First-principles data

formula, system, theory, remark, ⁶⁷Zn quadrupole coupling C_Q (eQV_zz/h) [MHz]
non-crystalline InGaZnO₄ formed by cooling at 3 kelvin per picosecond, "Zn atom (bonded to 4 O; 3.54 Å from the defect) at interstitial H (charge +1; as a hydroxyl; nearest metals Ga at 2.3 Å, In at 2.5 Å, In at 2.8 Å, In at 3.1 Å and Zn at 3.2 Å)", HSE06 on r²SCAN geometries, such values missed their lab check; a learned potential made the glass, -17.2